gaseous RuOF⁻, quintet, anion of: fluorooxoruthenium; B2GP-PLYP-D3(BJ)//ωB97X-D3(BJ) (remark: the singlet is spin-contaminated, so the true gap may differ much; a ground state's spin is unsure); relative electronic energy of the singlet (quintet = 0): 0.02 eV
reaction GeH2Cl⁺(g) → GeHCl(g) + H⁺(g); ωB97M-V//ωB97X-D3(BJ) (remark: not checked against measurements); energy change on dissociation at 0 K: 7.35 eV
cubic yttrium oxide, nitrogen dopant on an oxygen site (NO), charge +3, spin 1, about C1 symmetry, nucleus: O with 4 Y at 2.28 to 2.31 Å, 2.88 Å from the atom with the most spin; PBEsol on HSE06 geometries (remark: this charge is never the stable one); ¹⁷O hyperfine coupling (Axx + Ayy + Azz)/3: -2.03 MHz; ¹⁷O anisotropic hfi parameter (A∥ − a)/2: -3.74 MHz; eQV_zz/h at the ¹⁷O nucleus: 1.13 MHz; spin-up minus spin-down electron count in the atom's Voronoi cell: 0.045 electrons
clean InP(110), reaction CBr4(g) → CBr3* + Br* (dissociative adsorption; CBr3 goes to the P atom and Br to the In atom) at two top atoms that surface each other across a trough (bare In and bare P), 1.47 nm² cell; rev-vdW-DF2//r2SCAN+rVV10 (remark: not checked against measurements; its electronic state is in doubt; other bonds change too); ΔE_rxn from the separated reactants to the product: -1.65 eV